First-principles data

| Crystal | Symmetry | System | Functional | Remark | Result |
|---|---|---|---|---|---|
| ScCo2 | Fd-3m | - | hybrid DFT (HSE06) | doubtful: the cells may be in different spin or electronic states, so their differences needn't come from the stated change | density of states within about 0.4 eV of the Fermi energy 0.441 states/eV per atom; degree of spin polarisation around E_F -36.78 %; largest on-site spin moment 1.672 μ_B |
| LaAuSi | P63/mmc | - | vdW-DF-cx | - | density of states within about 0.4 eV of the Fermi energy 0.593 states/eV per atom |
| tetratantalum hafnium pentacarbide (110) | I4/m | 10.0 Å thick film | SCAN+rVV10 | - | density of states within about 0.2 eV of the Fermi energy 0.335 states/eV per atom |
| V2WMoS8 | P-6m2 | neutral W interstitial, 36-atom cell | DFT-PBEsol | - | density of states within about 0.4 eV of the Fermi energy 0.322 states/eV per atom; degree of spin polarisation around E_F -9.14 %; total spin magnetic moment of the cell 2.135 μ_B; largest on-site spin moment 0.826 μ_B |
| cadmium oxide | - | film, in (110) orientation,, approx. thickness 11 Å, Zn instead of the outermost Cd | HSE03 | - | CBM depth below vacuum 4.90 eV |
| BaCu2Al3 | Cmcm | neutral Cu vacancy, 24-atom cell, from the pure elements | DFT-PBEsol | - | ΔE_f 1.49 eV |
| Ga₂InSe₂Te | P1 | neutral Te vacancy (next to 3 Ga), 36-atom simulation cell, with respect to the elemental phases | r2SCAN+D3(BJ) | - | ΔE_f 2.35 eV |
| MgPb2S2Se | P-3m1 | neutral Se-on-Pb antisite, 24-atom cell, from the pure elements | r2SCAN+rVV10 | - | ΔE_f 2.42 eV |